## MgNi2O4 (I41/a), AFM stacking of FM (001) layers
LDA results
net magnetic moment μ: 0.00 μ_B/atom

## CuCo2Sn2 (Pmma), (100)-plane biaxial strain: +0.8%
optB88-vdW results
net magnetic moment μ: 0.10 μ_B/atom

## Mg2Sc2Co (I4/mmm), P = 8 GPa
LDA results
net magnetic moment μ: 0.05 μ_B/atom

## NbMnCoPt (Pmmm)
PBEsol+SOC results
net magnetic moment μ: 0.41 μ_B/atom